Computed values

Within ωB97M-V//ωB97X-D3(BJ), the dissociative (e,2e) ionization of gas-phase Sn(SiCl₃)Cl₃ to SiCl₃⁺ and neutral SnCl₃ (remark: not checked against measurements) is found to have a thermochemical threshold at 0 K of 10.39 eV.
the electron-induced dipolar dissociation of gaseous CH₂=CF into H⁻ and C₂HF⁺ (parent molecule: 1-fluorovinyl radical) was studied in CCSD(T)//ωB97X-D3(BJ) (remark: not checked against measurements), where its thermochemical threshold at 0 K equals 12.62 eV.
Within B2GP-PLYP-D3(BJ)//ωB97X-D3(BJ), dissociative electron capture by gaseous TaOCl₂ to give TaCl₂⁻ and atomic oxygen (remark: not checked against measurements; a ground state's spin is unsure) is found to have a thermochemical threshold at 0 K of 6.71 eV.
Within CCSD(T)//ωB97X-D3(BJ), the dissociative (e,2e) ionization of gas-phase Ga(SiH₃)₂ to SiH₃⁺ and neutral Ga(SiH₃) (remark: not checked against measurements) is found to have a thermochemical threshold at 0 K of 9.50 eV.
Within PBE0-D3(BJ)//ωB97X-D3(BJ), the gas-phase dissociative electron attachment e⁻ + CH2Ph → Ph + CH2⁻ (parent molecule: benzyl radical) (remark: not checked against measurements) is found to have a thermochemical threshold at 0 K of 4.71 eV.
Within B2GP-PLYP-D3(BJ)//ωB97X-D3(BJ), the gas-phase dissociative ionization e⁻ + AlH(iPr) → Al(iPr)⁺ + H + 2 e⁻ (remark: not checked against measurements) is found to have a thermochemical threshold at 0 K of 9.10 eV.
Within r2SCAN-D4//ωB97X-D3(BJ), the gas-phase electron-impact dissociative ionization GeH₃Cl + e⁻ → Cl⁺ + GeH₃ + 2e⁻ (remark: not checked against measurements) is found to have a thermochemical threshold at 0 K of 17.07 eV.
the fragmentation of an isolated FeO(OH)₂ molecule into FeO(OH)⁻ and OH upon electron attachment was studied in r2SCAN-D4//ωB97X-D3(BJ) (remark: not checked against measurements; the double hybrid and the other functionals disagree), where its thermochemical threshold at 0 K equals 1.48 eV.